In4Al2N3As3 (P3m1) was studied in PBEsol, where its volume equals 19 Å³/atom.

Within G0W0+BSE, LaScAl2O6 (P-3m1) (+1% uniaxial strain along [11-20]) (remark: doubtful) is found to have a binding energy of the lowest direct exciton of 0.630 eV and an energy of the lowest bright exciton of 5.036 eV.

CuAg₃Se₂ (R32, rhombohedral) (-1.5% biaxial strain in the (11-20) plane) was studied in HSE03, where its volume equals 21 Å³/atom.

C₈H₆O₄S₂W (P1̄, triclinic) (at 3 GPa) was studied in rev-vdW-DF2, where its mean electron mass equals 3.02 m_e.

Within HSE06, SbGaO₂Se (P4mm, tetragonal) is found to have a lattice constant a of 3.750 Å, a lattice constant c of 5.822 Å, a density of 6.135 g/cm³, a mean distance to the nearest neighbour of 2.129 Å, a shortest distance from Ga to its first shell of neighbours of 2.012 Å and a longest distance from Ga to its first shell of neighbours of 2.012 Å.

Within optB86b-vdW, FeI3 (C2/m) is found to have a net moment of 1.1 μB/atom.

Within HSE06, ZnLiNaS₂ (P3m1, trigonal) (+1.5% biaxial strain in the (0001) plane) is found to have a mean electron mass of 0.23 m_e.

Within r2SCAN, HgCu₂Au (I4̄m2, tetragonal) is found to have a density of 14.16 g/cm³, a mean distance to the nearest neighbour of 2.725 Å, a lattice constant a of 3.853 Å, a lattice constant c of 8.286 Å and a mean distance from the Hg site to its 12 nearest neighbours of 2.794 Å.